Simulation summary

| Compound | Space group | Theory | Remark | Result |
|---|---|---|---|---|
| CoW | Pm-3m | r2SCAN | not the ground state; doubtful | average electron speed at the Fermi level 4.987 10⁵ m/s |
| ZnNi2Cu3 | P6/mmm | HSE06 | - | calculated Eg 0.0 eV |